According to r²SCAN, Zr₅RuFe₄(101) surface [P4/mmm] (12.4 Å film) (remark: doubtful) has a vacuum work function of 3.7 eV. According to HLE16, ZrGe₃(001) surface [Cmcm] (9.6 Å film) has a vacuum work function of 4.9 eV.